* H-Si(110) surface with each top Si atom singly terminated, etch step (*Si)Si(OH)3 + H2O2(g) → *Si(OH) + Si(OH)4(g) (H2O2 breaking the last Si-Si back bond; once the site has reacted with 2 H2O), simulation cell of 1.25 nm²: r2SCAN+rVV10 transition-state Si-O distance, shorter of the two bonds made 2.86 Å, transition-state Si-O distance, longer of the two bonds made 3.05 Å, scissile O–O bond length in the transition-state geometry 1.54 Å, scissile Si–Si bond length in the transition-state geometry 2.75 Å, lower limit on the imaginary-mode frequency ν_i at the saddle point 201 cm⁻¹
* β-Si3N4(10-10) with 4.5 NH2 and 4.5 NH per nm², etch step (*N)3Si(OH) + H2O(g) + H2O(g) → (*N)2Si(OH)2 + *NH + H2O(g) (H2O breaking the Si-N back bond, with a second H2O as the proton's relay), 1.32 nm² cell: r2SCAN+rVV10 Si-O distance at the transition state (a bond that the reaction forms) 1.78 Å, O-H distance at the transition state (a bond that the reaction forms) 1.21 Å, N-H distance at the transition state (a bond that the reaction forms) 1.60 Å, O-H distance at the TS (shorter of the two bonds cleaved) 1.08 Å, O···H distance in the TS, longer of the two bonds that break 1.17 Å, silicon–nitrogen separation in the transition state for the bond that breaks 2.04 Å